Simulation summary

Task: estimate the DFT-r2SCAN result for Sc2ZrF11 (Ibam).
Answer: nearest-neighbour Sc–F distance 2.03 Å, shortest F–F bond length 2.04 Å and nearest-neighbour Zr–F distance 2.11 Å

Task: estimate the DFT-r2SCAN result for intermetallic SrLa3Fe (Pm-3m).
Answer: nearest-neighbour La–Fe distance 2.84 Å and nearest-neighbour Sr–La distance 4.02 Å

Task: estimate the DFT-r2SCAN result for intermetallic Ba3Ga2Sn4 (C2/m).
Answer: nearest-neighbour Ga–Sn distance 2.74 Å and nearest-neighbour Ba–Ga distance 3.36 Å

Task: estimate the r2SCAN+U result for LiFe(SO4)(OH) (P21/c).
Answer: nearest-neighbour H–O distance 0.98 Å, nearest-neighbour S–O distance 1.47 Å, nearest-neighbour Li–O distance 1.94 Å and nearest-neighbour Fe–O distance 2.05 Å